Simulation summary

With DFT-LDA, we obtain for Tl2SnSe3 (P-1) (remark: doubtful: it includes the strain energy of another functional's geometry) a ΔH_f of -0.31 eV atom⁻¹.
Calculations on Pb3HgS4 (R-3m, No. 166) with PET-MAD-S 1.6 (machine-learned potential) yield a ΔH_f of -0.54 eV atom⁻¹.
Calculations on Ta3V7C6 (P-62m) with SCAN (remark: doubtful: it includes the strain energy of another functional's geometry) yield a ΔH_f of -0.27 eV atom⁻¹.
With GGA-PBE, we obtain for Ge3C (P2_1/m, No. 11) a ΔH_f of 0.83 eV atom⁻¹.
With SevenNet-0 (machine-learned potential), we obtain for RuCoPtNi (P4mm, No. 99) a ΔH_f of 0.03 eV atom⁻¹.
With r²SCAN+D3(BJ), we obtain for klockmannite CuSe a ΔH_f of -0.16 eV atom⁻¹. In experiments on it, the formation enthalpy is -0.205 eV/atom (α, 298.15 K, direct synthesis calorimetry).
Calculations on ZnHgS2 (P4/mmm) with r²SCAN yield a ΔH_f of -0.30 eV atom⁻¹.
Calculations on PbSnBr4 (R-3m, No. 166) with DFT-LDA yield a ΔH_f of -1.20 eV atom⁻¹.
With r²SCAN+SOC, we obtain for ZrTa2C3 (P21/m) (remark: doubtful: it includes the strain energy of another functional's geometry) a ΔH_f of -0.88 eV atom⁻¹.
With PET-OMAD-S (machine-learned potential), we obtain for Cd2BeS2Se (P3m1) a ΔH_f of -0.62 eV atom⁻¹.
With RPBE, we obtain for InAlO3 (R3m, No. 160) (remark: doubtful: it includes the strain energy of another functional's geometry) a ΔH_f of -1.70 eV atom⁻¹.
Calculations on MgCoO2 (R-3m, No. 166) with GGA-PBE (remark: doubtful: it includes the strain energy of another functional's geometry) yield a ΔH_f of -1.60 eV atom⁻¹.
With PBE+U, we obtain for olivine-type CaCoGeO4 a ΔH_f of -2.36 eV atom⁻¹.
Calculations on KAsTe2 (P4/mbm, No. 127) with GGA-PBEsol yield a ΔH_f of -0.21 eV atom⁻¹.
With GGA-PBE, we obtain for Y2Sc2GaN5 (I4/mmm, No. 139) a ΔH_f of -1.37 eV atom⁻¹.
Calculations on Pt2Ru2GeSi3 (Pm) with PW91 (remark: doubtful: it includes the strain energy of another functional's geometry) yield a ΔH_f of -0.56 eV atom⁻¹.
With DFT-LDA, we obtain for Sc2Se2Te (R3m, No. 160) (remark: doubtful: it includes the strain energy of another functional's geometry) a ΔH_f of -1.52 eV atom⁻¹.
With GGA-PBE, we obtain for InScAl2N4 (P3m1) a ΔH_f of -0.95 eV atom⁻¹.
With GGA-PBEsol, we obtain for PbSn2C3 (P3m1, No. 156) a ΔH_f of 1.00 eV atom⁻¹.
With SevenNet-0 (machine-learned potential), we obtain for Cs3MnBr5 (I4/mcm, No. 140) a ΔH_f of -1.62 eV atom⁻¹.
Calculations on Ni7Ag2Cu19 (P4/mmm) with GGA-PBE yield a ΔH_f of 0.05 eV atom⁻¹.
With MACE-MPA-0+D3(BJ) (machine-learned potential), we obtain for CaPbZr2O6 (Amm2, No. 38) a ΔH_f of -3.03 eV atom⁻¹.
With PBEsol+SOC, we obtain for LiYZnP2 (Pmmm, No. 47) (remark: doubtful: it includes the strain energy of another functional's geometry) a ΔH_f of -0.77 eV atom⁻¹.
With GGA-PBE, we obtain for SrCaNb2O6 (P4/mmm, No. 123) a ΔH_f of -2.81 eV atom⁻¹.
Calculations on Ag2TlSe2 (I4/mmm, No. 139) with r²SCAN yield a ΔH_f of -0.19 eV atom⁻¹.
Calculations on Ru3Rh (Pm-3m, No. 221) with DFT-LDA yield a ΔH_f of 0.08 eV atom⁻¹.
With MACE-MPA-0 (machine-learned potential), we obtain for NaAuCl2 (P3m1, No. 156) a ΔH_f of -0.92 eV atom⁻¹.
Calculations on paraelectric hexagonal YGaO3 with SevenNet-l3i5 (machine-learned potential) yield a ΔH_f of -2.70 eV atom⁻¹.
Calculations on spinel Cd2SnO4 with GGA-PBE yield a ΔH_f of -1.21 eV atom⁻¹.
With GGA-PBEsol, we obtain for WCrCN (I-4m2, No. 119) a ΔH_f of -0.10 eV atom⁻¹.
With GGA-PBEsol, we obtain for CuNi7 (Fm-3m, No. 225) a ΔH_f of 0.02 eV atom⁻¹.
With PET-MAD-S 1.6 (machine-learned potential), we obtain for BaCaAg2Si2 (Pmm2, No. 25) a ΔH_f of -0.33 eV atom⁻¹.